First-principles data

[optB86b-vdW on r2SCAN geometries] W2N [I41/amd], interstitial Si (remark: not checked against measurements; the host's order may not be its lowest; a lower, disordered structure isn't counted): dissolution energy of Si, referenced to bulk Si = 4.18 eV
[TASK on r2SCAN geometries] In2O3 (Ia-3) with P on 3.12% of the In sites (9.5×10²⁰ cm⁻³), periodic array of neutral dopants, site beside 6 O, at the undoped r2SCAN lattice, site symmetry 2, no spin-orbit coupling (remark: not checked against measurements): n/ND = 2
[rev-vdW-DF2] reaction Rh(hfac)(CO)2* → Rh(CO)2* + hfac* on Rh(211) precovered with 10.1 H per nm², 1.78 nm² cell, hfac: hexafluoroacetylacetonate (remark: this method missed its lab check on clean surfaces' barriers; the barrier may be far too high, as the path may not begin at the reactant's lowest pose; DFT didn't follow the whole path; it binds differently on the clean surface; the clean surface's value is doubtful): TS energy shift, covered minus clean surface, gas-referenced = 1.45 eV
[optB86b-vdW] a bilayer of HfSSe (S-Hf-Se from the bottom) on HfS2 in AbC AbC stacking, sites lettered from the bottom, anions in capitals, strained to a common lattice (remark: not checked against measurements; sensitive to the choice of valence shells): spacing of the atomic planes bounding the van der Waals gap = 2.954 angstrom
[RPBE//rev-vdW-DF2] H loss from AlH(CH3)2* to give Al(CH3)2* and H* on the Al-terminated (110) facet of Al3Ta already carrying 8.6 Cl adatoms per nm², in-plane cell area 1.4 nm² (remark: the surface itself rearranges; the layer rearranges into a lower form than its reference; the layer has a lower arrangement that the search missed; counts from the reactant's rearranged layer; may include a further rebuilding of the surface; the barrier may be too low, as DFT didn't follow the whole path; the reactant is unbound in this method, so this means little): transition-state energy relative to the adsorbed reactant = 0.09 eV
[r2SCAN+rVV10] a free-standing (001) film of 2 cation layers cut from polar orthorhombic (Pca21) HfO2, polar axis c, with 2 H2O taken up on each face per 26 Å² cell (remark: not checked against measurements; it may have no barrier to the lower form; only metastable): polar displacement at the film center normalized to the bulk value (along the bulk polar direction) = 28 %, magnitude of the in-plane cation–anion polar displacement at the film center = 0.056 angstrom, u_cation − u_anion at the slab center, projected on the normal pointing to the positive face = 0.081 angstrom
[DFT (r2SCAN)] hexagonal La2O3 [P-3m1], pair made of Ge at the La position and interstitial O, charge state -1, at the O site coordinated by 4 La at 2.37–2.45 Å: La Bader charge (mean of 2 atoms, 4.7 Å from defect centre) = 2.12 e, Bader charge on a single La atom at 5.0 Å from the defect centre = 2.08 e, Bader charge on a single O atom at 5.1 Å from the defect centre = -1.33 e, La Bader charge (mean of 3 atoms, 6.2 Å from defect centre) = 2.08 e
[HSE06 on r2SCAN geometries] 3C-SiC (F-43m) with Ti on 6.25% of the C sites (3.0×10²¹ cm⁻³), periodic array of neutral dopants, at the undoped r2SCAN lattice, site symmetry 3m, no spin-orbit coupling (remark: not checked against measurements; the valence band edge is ill-defined): theoretical mean energy of the second-lowest Ti d level in the gap (above the valence band edge) = 1.95 eV, theoretical bottom of the second-lowest Ti d level in the gap (above the valence band edge) = 1.86 eV, theoretical top of the second-lowest Ti d level in the gap (above the valence band edge) = 2.06 eV, filling of the second-lowest Ti d level in the gap = 100 %, share on Ti of the second-lowest Ti d level in the gap = 47 %
[HSE06 ΔSCF on r2SCAN+rVV10 geometries] bare monoclinic ZrO2(-111), O atom (bonded to C, and to Zr of the surface; O-C 1.17 Å, O-surface Zr 2.43 Å; one of 2 alike) of intact adsorbed W(CO)6, coverage 0.75 per nm² (remark: its lab check passed, but had no case like this): O 1s BE (vs. E_vac of the adsorbate-free surface, one-point calibration to experiment) = 537.88 eV, O 1s chemical shift referenced to the substrate's own O 1s line = 2.70 eV
[HSE06 on r2SCAN geometries] amorphous In-Ga-Zn oxide (In:Ga:Zn = 3:2:1), O atom (bonded to 2 In, 1 Ga and 1 Zn at 1.84 to 2.20 Å), defect-free, quenched sample 5 (remark: such values missed their lab check; a learned potential made the glass): ¹⁷O quadrupole coupling constant (C_Q) = 2.53 MHz
[PBEsol ΔSCF on r2SCAN+rVV10 geometries] bare Mo(110), Si atom (bonded to 3 H and N, and to 2 Mo of the surface) of intact adsorbed SiH3(NMe2), coverage 0.89 per nm² (remark: not checked against measurements; at best metastable, as a reacted form is lower): core-level Si 2p3/2 binding-energy shift (relative to Si bonded to 3 H and N in gaseous SiH3(NMe2), after adding the adsorbate-free surface's work function) = -1.60 eV
[HSE06 ΔSCF on r2SCAN geometries] non-crystalline In-Zn oxide of metal composition In:Zn = 1:5, Zn atom (neighbours O at 1.94, 2.00 and 2.02 Å; H at 1.61 Å; nearest metal In at 2.85 Å; 1.61 Å from the defect) at an O vacancy with one H 4.0 Å away (charge -1; as H on metal; the missing O was bonded to 4 Zn; the metals nearest to the vacant site are In at 1.9 Å, Zn at 2.0 Å, Zn at 2.0 Å, Zn at 2.0 Å and In at 3.2 Å) (remark: not checked against measurements; a learned potential made the glass; it may ionize in a larger cell; metals trap two of the electrons, and in HSE06 such forms are almost never as stable as charge +1; without the cell's charged background, about 0.2 eV higher per unit of positive charge): XPS chemical shift ΔEb of the Zn 2p level relative to its mean in the defect-free film = -0.09 eV
[HSE06 (partly with r2SCAN force constants) + T-matrix and Boltzmann transport] ZnTe [F-43m], Ge on Zn's site, neutral, 1e20 defects/cm³ (remark: the same calculation in r2SCAN missed its lab check; from a small supercell, whose images affect the defect strongly): phonon thermal conductivity at 300 K with mean free paths limited to 20 nm by boundary scattering = 2.28 W/m-K, phonon thermal conductivity at 300 K with mean free paths limited to 100 nm by boundary scattering = 3.98 W/m-K, phonon thermal conductivity at 300 K with mean free paths limited to 1000 nm by boundary scattering = 5.87 W/m-K
[r2SCAN+rVV10] Li/Ta co-doped rocksalt GaN with 12.5% Li and 12.5% Ta on the cation sites, relaxed lattice parameters and positions (zero stress), one Ga36Li6Ta6N48 SQS, no configurational averaging (remark: this method missed its lab check): energy relative to the wurtzite phase = 372.5 meV per formula unit
[r2SCAN+rVV10] a free-standing (111) film of 6 cation layers cut from monoclinic (P21/c) HfO2, bare, doped with 2 Al for Hf and 1 O vacancy per 49 Å² cell, dopants in the middle layers (remark: not checked against measurements): Al incorporation energy with corundum as the source and monoclinic HfO2 as the sink = 1.639 eV per Al, magnitude of the dopant-induced change in the vacuum potential step across the slab = 0.48 eV
[RPBE//r2SCAN+rVV10] Ti(0001) with 3.4 I per nm² on its terrace, etch step *TiI3 + *I → TiI4(g) (the Ti is an adatom, and takes I from the terrace), 1.19 nm² cell (remark: not checked against measurements; a higher saddle may lie on the way; its electronic state is in doubt; other bonds change too; r2SCAN+rVV10's magnetism here may be an artefact; the reference surface isn't in its lowest form): reverse activation energy from the adsorbed products = 0.08 eV
[rev-vdW-DF2] transition state of oxygen in-diffusion at the silicon-terminated ZrSi2(021) surface, axes c < a < b, 1.6 O atoms/nm², between its most stable site up to 2.58 Å deep and that 2.58 to 5.16 Å deep: O local-mode frequency, lower of two normal to the migration path, host frozen = 246 cm^-1, O vib. freq. (fixed host, higher of 2 modes ⊥ to path) = 711 cm^-1
[PBEsol ΔSCF on r2SCAN+rVV10 geometries] bare zinc-blende ZnS(110), N atom (bonded to 2 H and C, and to Zn of the surface; donating an H bond to S) of intact adsorbed aniline, surface coverage 0.82 nm⁻² (remark: its lab check passed, but had no case like this): N 1s BE (vs. E_vac of the adsorbate-free surface, one-point calibration to experiment) = 405.60 eV
[r2SCAN ΔSCF] ordered Hf0.5Zr0.5O2 [Pc], pair made of C at the O position and Y at the Hf position, polar orthorhombic phase, Hf and Zr in alternate (001) planes, charge -1, on the O site with 2 Hf at 2.12 to 2.24 Å and 2 Zr at 2.15 to 2.26 Å, atom: Y with 7 O at 2.22 to 2.98 Å and 1 C at 2.45 Å, part of the defect (remark: such values missed their lab check, which had only other elements): ΔEB(Y 3d) relative to Y_Hf (q = -1) = 0.13 eV, initial-state component of the Y 3d XPS chemical shift, referenced to yttrium substituting for hafnium in the -1 charge state = 0.37 eV, final-state component of the Y 3d CLS (vs. Y_Hf with q = -1) = -0.24 eV
[r2SCAN+rVV10] otherwise hydrogen-passivated Si0.25Ge0.75(001)-2×1 surface, band of the symmetric Si-B stretch of BH2 bonded to two Si (one mode per cell) at the reacting site after the step B2H6(g) → BH3* + BH3(g) (at the two atoms of one dimer (bare Si and bare Si)), in-plane cell area of 2.5 nm² (remark: the product may have lower forms): d_avg of the bonds involved in the stretching mode = 2.059 angstrom, longitudinal interatomic force constant (Cartesian IFC) of the bond = 7.6 eV/Å²
[r2SCAN on r2SCAN+rVV10 geometries] pristine NiSi(010) in the Pnma setting with b as the smallest lattice parameter, surface Si atom (bonded to H, 4 Ni and Si; 0.1 Å above the adsorbate-free surface's top heavy atom) beside intact adsorbed AlHMe2, surface coverage 0.89 nm⁻² (remark: the thin slab distorts; the surface is metastable, as it has a lower form; partly dissociated, with a bond stretched by over 18%; at best metastable, as a reacted form is lower): ground-state partial charge on Si from Bader analysis = 0.73 e, QTAIM charge of Si in the presence of the core hole, including the hole's charge = -0.12 e
[r2SCAN+rVV10] Ag monomer on Pt(100): closest Pt separation at the diffusion saddle point (lowest-barrier hop) = 2.62 angstrom, adatom z coordinate at the saddle point of the easiest hop, with the clean surface's topmost atom at z = 0 = 2.17 angstrom, Bader charge at the saddle point of the lowest-barrier hop = 0.31 e, abs(μ_spin) on the adatom (Hirshfeld, easiest-hop saddle) = 0.00 μ_B
[rev-vdW-DF2] CH3C(O)CHC(CH2)O on the Al/Ru-terminated (110) surface of RuAl: minimum adsorbate–surface C–Ru distance = 2.10 angstrom, minimum adsorbate–surface C–Al distance = 2.55 angstrom, minimum adsorbate–surface O–Al distance = 1.86 angstrom, minimum adsorbate–surface O–Ru distance = 2.23 angstrom, length of the longest C-C bond within the adsorbed species = 1.50 angstrom, longest C–O bond in the adsorbed species = 1.42 angstrom
[HSE06 ΔSCF on r2SCAN+rVV10 geometries] Si(100)-(2×1), with one NH2 and one H on each dimer, and every NH2 on the same side of the row, N atom (bonded to 2 C and Zr; accepting an H bond from N; one of 4 alike) of intact adsorbed Zr(NMe2)4, coverage 0.85 per nm² (remark: not checked against measurements): ΔEb(N 1s) vs. gas-phase Zr[N(CH3)2]4 (N bonded to 2 C and Zr) = -1.29 eV
[rev-vdW-DF2] reaction Al(CH3)3* → Al(CH3)2* + CH3* on Al/Ir-terminated IrAl(110) precovered with 9.8 F per nm², in-plane cell area 1.02 nm² (remark: this method missed its lab check on clean surfaces' barriers; the layer has a lower arrangement that the search missed; the surface itself rearranges; the layer rearranges into a higher form than its reference, and a lower one may exist; the search may have missed a lower arrangement of the layer; may include a further rebuilding of the surface; an earlier saddle may be higher): transition-state energy referenced to the vapour-phase reactant = -2.41 eV
[r2SCAN ΔSCF on r2SCAN+rVV10 geometries] dried amorphous SiO2, with strained, exposed Si and 1.4 free OH per nm², N atom (bonded to 2 C and Sn, and to Si of the surface; one of 2 alike) of intact adsorbed Sn(NMe2)4, coverage 0.69 per nm² (remark: its lab check passed, but had no case like this; one small patch, and a learned potential made the glass; the surface is metastable, as it has a lower form): N 1s BE (vs. E_vac of the adsorbate-free surface, one-point calibration to experiment) = 405.05 eV
[DFT (r2SCAN)] hexagonal ZnO [P6_3mc], O vacancy at the threading edge (a-type) dislocation, Burgers vector 1/3⟨11-20⟩, line along [0001], glide plane (1-100), core structure: 8 ring, one defect per 10.4 Å of line (remark: this method missed its lab check in Si): segregation energy to the dislocation for charge state +2, sign chosen so that positive means attraction = 1.93 eV, segregation energy to the dislocation for charge state 0, sign chosen so that positive means attraction = 1.36 eV
[hybrid DFT (HSE06)] Si vacancy near the SiO2/4H-SiC(1-100) interface, on the 4H-SiC side, 3.8 Å from interface 2, site with 4 C nearest neighbors (remark: one site in one model; one charge is only metastable; this method missed its lab check): vertical (-3 → -4) level relative to the valence band maximum of 4H-SiC = 3.73 eV, structural relaxation energy after vertical charging, q = -3 to q = -4 = 0.40 eV, vertical (-4 → -3) level relative to the valence band maximum of 4H-SiC = 2.98 eV, structural relaxation energy after vertical charging, q = -4 to q = -3 = 0.36 eV, offset ΔQ of the potential energy minima in the configuration coordinate diagram, -3/-4 = 0.8 amu^½ Å
[hybrid DFT (HSE06)] cubic ordered In0.25Al0.75P [P-43m], H at the P position, ordered alloy (remark: the host's gap may be too narrow): transition level ε(+2/0) measured from the VBM = 0.98 eV, transition level ε(+2/0) measured down from the CBM = 1.42 eV
[DD-PBE0] F on O's site in amorphous In-Ga oxide (In:Ga = 1:2), at an O site originally bonded to Ga at 1.85 Å, In at 2.12 Å, In at 2.19 Å, Ga at 2.21 Å (remark: a learned potential made the glass; not checked against measurements; one site in one model): Fermi level, counted upwards from the conduction band minimum, at which the ion takes two electrons and parts into a neutral O vacancy and a distant ion (charge +1) = -0.12 eV
[ωB97X-D3(BJ)] intermediate in the insertion MoO2Br2(g) + SiHCl(g) → MoO2(SiHBrCl)Br(g), on the singlet surface, new bonds made with the old ones still present: Mo-Br internuclear distance for the bond broken in going from reactants to products = 2.77 angstrom, Mo-Br MBO (bond broken on reaction) = 0.45, r(Mo–Si) for the bond made in the reaction = 2.49 angstrom, Mayer bond order of the Mo–Si bond formed in the reaction = 0.83, r(Si–Br) for the bond made in the reaction = 2.28 angstrom, Mayer bond order of the Si–Br bond formed in the reaction = 0.92
[rev-vdW-DF2] SiF2 surface species on tetragonal MoSi2(110) with Mo and Si in the outermost layer: adsorption-induced change in zero-point energy = 0.05 eV, net QTAIM charge on the adsorbate = -0.10 e, change in work function due to adsorption of one adsorbate per 1.25 nm² = 0.35 eV, ω_max of the adsorbate (harmonic) = 833 cm^-1